Simulation summary

Calculations on (Na, Ta) co-substituted perovskite BaTiO3 (4 Na on Ba sites and 4 Ta on Ti sites per 8 formula units) (one quasi-random cell, stress-free, space group Cc) with r2SCAN+rVV10 (remark: not checked against measurements) yield an average Ta bond length of 1.981 Å, a shortest Ta–ligand distance of 1.911 Å, an ECoN(Ta) of 5.9, a Δr_max(Ta) from the ideal site of 0.11 Å and a Δr_max(O) from the ideal site of 0.07 Å.